formula; symmetry; system; functional; remark; result
carbon; #227; point defect Fe_C, net spin 0 μB at charge 0 and 1 μB at charge -1; r2SCAN; this method missed its lab check; "transition level above valence band (0/-1) 3.60 eV; transition level below conduction band (0/-1) 0.76 eV"
4H-silicon carbide; -; nearest-neighbor P_C–F_C pair, in its lowest form at each charge; r2SCAN; not checked against measurements; "transition level above valence band (+1/0) 2.21 eV; pressure coefficient of the transition level's height above the valence band (+1/0) 2 meV/GPa; pressure coefficient of the transition level's depth below the conduction band (+1/0) 1 meV/GPa"